Q: What does r2SCAN meta-GGA give for O₁₂P₄Ti (space group C2/c)?
A: The distance to the next valence band is 0.00 eV.

Q: What does r2SCAN+rVV10 give for SmDyBr3 (space group C2/m)?
A: The distance to the next valence band is 0.14 eV.

Task: estimate the r2SCAN meta-GGA result for Cs₂HfLi₂S₄ (space group C2/m).
Answer: distance to the next valence band 0.04 eV

Task: estimate the r2SCAN meta-GGA result for Ag6ZnF8 (space group R-3).
Answer: distance to the next valence band 0.00 eV

Task: estimate the r2SCAN+rVV10 result for C13H10N2O2 (space group P-1).
Answer: distance to the next valence band 0.00 eV

Task: estimate the r2SCAN+rVV10 result for N₄OSr₈ (space group F4̄3m).
Answer: distance to the next valence band 1.04 eV

Task: estimate the r2SCAN+rVV10 result for In₃RbS₅ (space group P2/m).
Answer: distance to the next valence band 0.01 eV

Task: estimate the r2SCAN meta-GGA result for scandium oxysulphide (space group P3̄m1).
Answer: distance to the next valence band 0.00 eV

Q: What does r2SCAN+rVV10 give for F₃OSb (space group Imma)?
A: The distance to the next valence band is 0.45 eV.

Task: estimate the r2SCAN meta-GGA result for Mg2ZnN2 (space group C2/m).
Answer: distance to the next valence band 0.61 eV

Task: estimate the r2SCAN+rVV10 result for C₄H₁₀O₂SSn (space group Pnma).
Answer: distance to the next valence band 0.00 eV

Task: estimate the r2SCAN meta-GGA result for NaMgAl(SO4)3 (space group R3c).
Answer: distance to the next valence band 0.03 eV